Simulation summary

1. cubic diamond (C), Sn_C-V_C, charge 0, spin 1, about D3d symmetry, nucleus: C with 4 C at 1.54 to 1.55 Å, 2.41 Å from the atom with the most spin, mean of 6 alike: r2SCAN on HSE06 geometries (remark: in a test radical the isotropic part was over 25% off the all-electron value) carbon-13 contact hyperfine coupling 7.21 MHz, ¹³C anisotropic hyperfine parameter b (A∥ = a + 2b) 1.31 MHz
2. 4H-SiC, pair made of F replacing C and vanadium replacing Si, 4H polytype, charge +2, spin 1, on the hexagonal site of C and the quasi-cubic site of Si, about C1 symmetry, nucleus: C with 3 Si at 1.86 to 1.87 Å and 1 V at 2.03 Å, 2.03 Å from the atom with the most spin: DD-PBE0 on HSE06 geometries carbon-13 contact hyperfine coupling -14.3 MHz, ¹³C anisotropic hyperfine parameter b (A∥ = a + 2b) -0.47 MHz, spin density integrated over the atom's Voronoi cell -0.007 electrons
3. cubic BN, C_N-C_N, charge +1, spin 1/2, about C2v symmetry, nucleus: C with 3 B at 1.57 to 1.59 Å, part of the defect and with the most spin, mean of 2 alike: HSE carbon-13 contact hyperfine coupling 5.35 MHz, ¹³C anisotropic hyperfine parameter b (A∥ = a + 2b) 22.9 MHz, spin density integrated over the atom's Voronoi cell 0.163 electrons, net s-electron spin within the atom's projector augmented-wave sphere 0.004 electrons, p-projected spin magnetization within the atom's PAW sphere 0.102 electrons